Calculated properties

Within r2SCAN with independent particles and HSE06's gap, at 589 nm, zavaritskite (BiOF) [P4/nmm] is found to have a birefringence Δn at 589 nm for a photon energy below the direct gap of 0.102 and a sub-direct-gap refractive index n(589 nm) of 2.18.
Within r2SCANh, chalcopyrite ZnSiAs2 is found to have a cell volume per atom of 21.4 Å^3/atom.
Sr4GaON3 [Pbca] was studied in DFT-r2SCAN, where its magnetic moment equals 0.00 μB per atom.
Within DFT-r2SCAN, La4Rh3Au [Pmm2] is found to have a volumetric mass density of 8.97 g cm⁻³, a formation energy with respect to competing phases of 30 meV atom⁻¹, an atomisation energy per atom of 5.24 eV/atom and a DOS at E_F of 0.58 per eV per atom.